Computed values

With SCAN, we obtain for cubic Co₃Fe (Pm-3m) a density of states within about 0.2 eV of the Fermi level of 0.579 states/eV per atom, a spin polarisation near the Fermi level of -57.19 %, a largest spin moment on one atom of 2.858 μB and an energy relative to the Cmmm structure of -4.37 meV/atom.

Calculations on antiperovskite GaCo₃N with AM05 yield a density of states within about 0.2 eV of the Fermi level of 0.775 states/eV per atom, a spin polarisation near the Fermi level of -18.39 % and a largest spin moment on one atom of 0.716 μB.

With LDA, we obtain for orthorhombic ZnHg₂Se₂Te (Immm) a density of states within about 0.2 eV of the Fermi level of 0.408 states/eV per atom.

With GGA-PBEsol, we obtain for cubic Mo₃Fe₅ (Im-3m) a density of states within about 0.2 eV of the Fermi level of 1.032 states/eV per atom, a spin polarisation near the Fermi level of 46.36 % and a largest spin moment on one atom of 2.504 μB.

Calculations on monoclinic Ni₃PtSi₄ (Pm) (+0.75% biaxial strain in the (001) plane) with GGA-PBEsol yield a density of states within about 0.2 eV of the Fermi level of 0.261 states/eV per atom, an energy relative to the unstrained cell of 1.306 meV/atom and a mean in-plane stress, positive in tension of 2.249 GPa.

With PW91, we obtain for L10 TiGa (P4/mmm) a density of states within about 0.2 eV of the Fermi level of 0.730 states/eV per atom and a mean Fermi velocity of 4.148 10⁵ m/s.

Calculations on cubic GaTh (Pm-3m) with rVV10+SOC yield a density of states within about 0.2 eV of the Fermi level of 1.339 states/eV per atom, a mean Fermi velocity of 3.993 10⁵ m/s and an energy relative to the Pnma structure of 160.6 meV/atom.

With GGA-PBE, we obtain for tetragonal CoPtB₂ (I-4m2) a density of states within about 0.2 eV of the Fermi level of 0.281 states/eV per atom.

Calculations on orthorhombic Ga₂Pt₂ZrSr (Imm2) (at 0.5 GPa) with r²SCAN yield a density of states within about 0.2 eV of the Fermi level of 0.547 states/eV per atom.

With LDA, we obtain for a two-dimensional crystal of Sn₂VS₆ a density of states within about 0.2 eV of the Fermi level of 0.467 states/eV per atom, a spin polarisation near the Fermi level of 61.00 % and a largest spin moment on one atom of 0.708 μB.

With SCAN, we obtain for WRe (Pm-3m) (at 16 GPa) a density of states within about 0.2 eV of the Fermi level of 0.735 states/eV per atom.

With GGA-PBE, we obtain for trigonal MoVTaC₃ (P3m1) a density of states within about 0.2 eV of the Fermi level of 0.561 states/eV per atom.

Calculations on rhombohedral Bi₂ZrMg (R-3m) (+1% uniaxial strain along [0001], other dimensions held) with LDA yield a density of states within about 0.2 eV of the Fermi level of 0.461 states/eV per atom and a mean Fermi velocity of 4.714 10⁵ m/s.

Calculations on monoclinic Pb₃Ge (C2/m) with GGA-PBEsol yield a density of states within about 0.2 eV of the Fermi level of 0.537 states/eV per atom.

Calculations on LaMgGa (P-6m2) with GGA-PBE yield a density of states within about 0.2 eV of the Fermi level of 0.963 states/eV per atom and a mean Fermi velocity of 2.893 10⁵ m/s.

Calculations on MnGa (Pm-3m) with GGA-PBE yield a density of states within about 0.2 eV of the Fermi level of 0.880 states/eV per atom, a mean Fermi velocity of 2.899 10⁵ m/s, a spin polarisation near the Fermi level of -63.16 %, a largest spin moment on one atom of 1.918 μB, a Drude plasma energy (mean over directions) of 4.393 eV and a resistivity times mean free path, ρλ (mean over directions) of 9.637 10⁻¹⁶ Ω m².